hexagonal Ni2Ge [P6_3/mmc]; r2SCAN meta-GGA; formation energy: -0.23 eV/atom [observed: Ni2Ge (Pnma): formation enthalpy -111 kJ/mol]
monoclinic C10H14O2 [Cc]; HSE06 hybrid DFT; computed band gap: 6.02 eV
tetragonal Ga2Al [P4/mmm]; r2SCAN meta-GGA; interband ε2 (3 eV): 18; interband ε2 (5 eV): 2.4
monoclinic La3PtNTe [P2_1/m]; r2SCAN+rVV10; states at the Fermi level per eV per atom of its element (La 5d): 0.35; states at the Fermi level per eV per atom of its element (La 4f): 0.030; states at the Fermi level per eV per atom of its element (Pt 5d): 0.042; states at the Fermi level per eV per atom of its element (N 2p): 0.030; states at the Fermi level per eV per atom of its element (Te 5s): 0.007; states at the Fermi level per eV per atom of its element (Te 5p): 0.078
cubic Sr2InRhO6 [Fm-3m]; r2SCAN meta-GGA; electrons per atom (filled shells, In 5s): 0.4; band centre from the Fermi level (filled shells, In 5s): -6.86 eV; electrons per atom (filled shells, In 5p): 0.7; band centre from the Fermi level (filled shells, In 5p): -4.48 eV; electrons per atom (filled shells, Rh 4d): 6.6; band centre from the Fermi level (filled shells, Rh 4d): -4.46 eV
SrRhC2 [P41]; r2SCAN meta-GGA; electrons per atom (filled shells, Rh 4d): 8.2; band centre from the Fermi level (filled shells, Rh 4d): -2.39 eV; electrons per atom (filled shells, C 2p): 3.3; band centre from the Fermi level (filled shells, C 2p): -4.66 eV
monoclinic BaPaBeAs3 [P2_1/m]; r2SCAN+rVV10; field gradient Vzz (Ba): -3.27 ×10²¹ V/m²; field gradient's asymmetry (Ba): 0.16; quadrupole coupling size (Ba): 18.7 MHz; highest NQR line (Ba): 9.37 MHz; field gradient Vzz (Be): -0.126 ×10²¹ V/m²; field gradient's asymmetry (Be): 0.29
orthorhombic Ti6TaBi [Amm2]; r2SCAN meta-GGA (remark: metallic, and in good metals electrons carry most of the heat); bulk over shear modulus: 2.75; longitudinal sound speed: 4.63 km/s; transverse sound speed: 2.29 km/s; mean sound speed: 2.57 km/s; Debye temperature: 290 K; minimum lattice thermal conductivity: 0.74 W/(m K)
tetragonal MnPdAuZn [I-4m2]; r2SCAN meta-GGA; absorption of a small sphere in water (400 to 700 nm): 20 μm²/μm³; absorption of a small sphere in water (700 to 1350 nm): 5.2 μm²/μm³
monoclinic KPuO2(NO3)3 [C2/c]; r2SCAN+U; sizes of spin moments (with spin-orbit coupling, Pu): 1.52 μB; net spin moment (with spin-orbit coupling): 1.89 μB per formula unit
tetragonal YZnAsO [P4/nmm]; r2SCAN meta-GGA; energy above hull: 0.0 meV/atom; cohesive energy: 4.86 eV/atom; density: 5.91 g/cm³
orthorhombic HfZr2In3 [Cmmm]; r2SCAN meta-GGA; field gradient Vzz (Hf): 14.8 ×10²¹ V/m²; field gradient's asymmetry (Hf): 0.09; quadrupole coupling size (Hf): 1203 MHz; highest NQR line (Hf): 258 MHz; field gradient Vzz (Zr): 5.42 ×10²¹ V/m²; field gradient's asymmetry (Zr): 0.06
orthorhombic Co3Ir5 [Cmmm]; r2SCAN meta-GGA; plasma frequency: 3.26 eV; rms Fermi velocity: 2.42 ×10⁵ m/s; resistivity times mean free path: 13.0 ×10⁻¹⁶ Ω m²; lowest plasma frequency: 2.79 eV; highest plasma frequency: 3.51 eV; resistivity times mean free path along best axis: 11.7 ×10⁻¹⁶ Ω m²
BaNiMo2O8 [R-3]; r2SCAN+U; gap slope with pressure: -45.5 meV/GPa; computed gap slope with log volume: 2.13 eV; computed least direct gap slope with log volume: 1.49 eV; log moment slope with log volume: 0.00; hydrostatic bulk modulus: 46.9 GPa
MgZnAl [P-62m]; r2SCAN meta-GGA; quadrupole coupling size (Al): 1.48 MHz; highest NQR line (Al): 0.435 MHz
hexagonal Sr3VN3 [P6_3/m]; r2SCAN meta-GGA; electron density of states mass: 4.0 m_e; effective density of conduction states at 300 K: 2e+20 per cm³; distance to the next conduction band: 0.81 eV; hole mass: 2.6 m_e; hole density of states mass: 12 m_e; effective density of valence states at 300 K: 1e+21 per cm³
orthorhombic Na3GaBr4 [Cmmm]; r2SCAN+rVV10; distance to the next valence band: 1.46 eV
triclinic C12H10Br2N2Zn [P-1]; r2SCAN+rVV10; electron effective mass: 4.00 m_e
monoclinic La(OH)Br2 [P2_1/m]; r2SCAN+rVV10; quadrupole coupling size (O): 7.05 MHz; highest NQR line (O): 2.05 MHz; field gradient Vzz (H): 4.02 ×10²¹ V/m²; field gradient's asymmetry (H): 0.05; quadrupole coupling size (H): 0.278 MHz; highest NQR line (H): 0.212 MHz
orthorhombic Y2Mg [Cmcm]; r2SCAN meta-GGA; interband ε2 (0.5 eV): 61; interband ε2 (0.75 eV): 35; interband ε2 (1 eV): 26; interband ε2 (1.25 eV): 22; interband ε2 (1.5 eV): 19; interband ε2 (2 eV): 21
orthorhombic Rb2AuVS4 [Fddd]; r2SCAN+rVV10; mean Bader charge (Rb): 0.84 e; mean Bader charge (Au): 0.04 e; mean Bader charge (V): 1.57 e; mean Bader charge (S): -0.82 e
orthorhombic V2IrB2 [Pnnm]; r2SCAN meta-GGA; mean Bader charge (V): 1.22 e; mean Bader charge (Ir): -1.02 e; mean Bader charge (B): -0.72 e
tetragonal Co2Sc3B2N3 [I4/mmm]; r2SCAN meta-GGA; states at the Fermi level per eV per atom of its element (Co 3d): 0.75; states at the Fermi level per eV per atom of its element (Sc 3d): 0.18; states at the Fermi level per eV per atom of its element (B 2p): 0.057; states at the Fermi level per eV per atom of its element (N 2p): 0.030
tetragonal Zr2Ru [I4/mmm]; r2SCAN meta-GGA; absorption of a small sphere in water (400 to 700 nm): 9.4 μm²/μm³; absorption of a small sphere in water (700 to 1350 nm): 5.4 μm²/μm³
LaMn4Am3O12 [Pm]; r2SCAN+U; mean Bader basin volume (La): 17.2 Å³; mean Bader basin volume (Mn): 7.7 Å³; mean Bader basin volume (Am): 16.8 Å³; mean Bader basin volume (O): 11.9 Å³
orthorhombic Sc2Rh3Ir3 [Pmmm]; r2SCAN meta-GGA; nearest neighbours (Ir–Ir): 2.75 Å; nearest neighbours (Sc–Rh): 2.75 Å; nearest neighbours (Rh–Ir): 2.76 Å
tetragonal LaMg9Al2 [I4_1/amd]; r2SCAN meta-GGA; quadrupole coupling size (Al): 3.99 MHz; highest NQR line (Al): 1.08 MHz
monoclinic SmZrF7 [P2_1]; GW (G0W0 from r2SCAN) (remark: 4f levels left out); computed band gap: 10.99 eV
triclinic C12H30N4O4 [P-1]; r2SCAN+rVV10; gap slope with pressure: 7.4 meV/GPa; computed gap slope with log volume: -0.11 eV; computed least direct gap slope with log volume: -0.31 eV; hydrostatic bulk modulus: 14.1 GPa
tetragonal Cs2RbVOF5 [I4mm]; r2SCAN+U; formation energy: -3.04 eV/atom
monoclinic SnTaNbO6 [Cm]; HSE06 hybrid DFT; computed least direct gap: 3.61 eV; computed band gap with spin-orbit coupling: 3.10 eV; computed least direct gap with spin-orbit coupling: 3.59 eV
Hf2FePdSb2 [I-42d]; r2SCAN meta-GGA; elastic constant (C11): 237 GPa; elastic constant (C12): 101 GPa; elastic constant (C13): 94.6 GPa; elastic constant (C33): 249 GPa; elastic constant (C44): 72.8 GPa; elastic constant (C66): 69.7 GPa